Task: estimate the r²SCAN+rVV10 result for tetragonal P42/nmc ZrO2 co-doped with Al on 3.12% of cation sites and Cl on 1.56% of anion sites (cell and ions relaxed to zero stress, single Zr31AlO63Cl SQS cell).
Answer: effective coordination number of chlorine 3.4 and average bond distance of Cl to its bonded neighbors 2.494 Å

Q: What does r²SCAN+rVV10 give for tetragonal (P42/nmc) ZrO2 with Al on 6.25% of the cation sites and Cl on 3.12% of the anion sites (stress-free, one quasi-random Zr30Al2O62Cl2 cell)?
A: The effective coordination number of chlorine is 3.4 and the average bond distance of Cl to its bonded neighbors is 2.514 Å.